Mg2FeGa3 in P63/mmc, (10-10) surface, 9.0 Å film by GGA-PBEsol → magnetic moment 0.20 μ_B/atom
FeScSi in No. 189 by OFR2 → magnetic moment 0.09 μ_B/atom
TiHg, (101) film, about 14 Å thick, with Ag for the outermost Hg by GGA-PBEsol (remark: doubtful) → magnetic moment 0.14 μ_B/atom
CuRh₅Fe₄ in No. 123 by r2SCAN+rVV10 → magnetic moment 1.84 μ_B/atom
Ni₄Ir, (100)-oriented film, ~8 Å thick ({310} of the parent cubic lattice) by GGA-PBEsol → magnetic moment 0.59 μ_B/atom
MnUBa₂S₄O₂ in No. 139 by r2SCANh → magnetic moment 0.50 μ_B/atom
Ti₂WO₆ in No. 162 by GGA-PBEsol → magnetic moment 0.18 μ_B/atom
(112̄0) MnYC₂ surface in No. 194, slab thickness = 5.0 Å by GGA-PBEsol (remark: doubtful: the cells may differ in a second way, such as a distortion that only some of them made, so their differences needn't come from the stated change) → magnetic moment 0.46 μ_B/atom